Simulation summary

r2SCAN+rVV10 gives Bi2Sn6Se9 (space group Cmcm) a conduction-band effective mass of 0.17 m_e.
r2SCAN+rVV10 predicts that TiSnF6 (space group P2/c) has a conduction-band effective mass of 4.80 m_e.
r2SCAN+rVV10 predicts that orthorhombic RbFrSb3 (space group Fmmm) has a conduction-band effective mass of 0.57 m_e.
r²SCAN gives rhombohedral RaCN2 (space group R-3m) a conduction-band effective mass of 0.53 m_e.
r2SCAN+rVV10 gives LuTeCl (space group Pmmn) a conduction-band effective mass of 0.96 m_e.
r²SCAN gives Na4Ga2S5 (space group P21/c) a conduction-band effective mass of 0.33 m_e.
r²SCAN gives rhombohedral Cd2BiHoO6 (space group R3) a conduction-band effective mass of 0.29 m_e.
r2SCAN+rVV10 predicts that rhombohedral Ag3K2FrSb2 (space group R-3m) has a conduction-band effective mass of 0.27 m_e.
r2SCAN+U predicts that Li2MnCrO4 (space group C2/c) has a conduction-band effective mass of 3.50 m_e.
r2SCAN+U gives monoclinic NiMgLa2O6 (space group C2/m) a conduction-band effective mass of 1.30 m_e.
r2SCAN+rVV10 gives C32H32N2O2 (space group P-1) a conduction-band effective mass of 1.20 m_e.
r2SCAN+rVV10 gives triclinic Cu2Se3O6 (space group P-1) a conduction-band effective mass of 4.10 m_e.